{"compound": "Hf2CN", "space_group": "Pnnm", "method": "r2SCAN", "density [g/cm³]": 13.16, "mean distance to the nearest neighbour [Å]": 2.279, "lattice constant a [Å]": 5.498, "lattice constant b [Å]": 5.514, "lattice constant c [Å]": 3.189, "mean distance from the Hf site to its 6 nearest neighbours [Å]": 2.296}
{"compound": "Na2H2I3Br", "space_group": "Fmm2", "method": "PET-OMat-S (machine-learned potential)", "lowest optical phonon at the zone centre (negative if imaginary) [cm⁻¹]": -28.56}
{"compound": "tungsten digermanide", "space_group": "I4/mmm", "system": "under uniaxial strain of +0.75% in the [100] direction", "method": "r2SCAN+SOC", "computed band gap [eV]": 0.0}
{"compound": "KCu4P3", "space_group": "R-3m", "method": "r2SCAN", "density of states within about 0.2 eV of the Fermi level [states/eV per atom]": 0.440}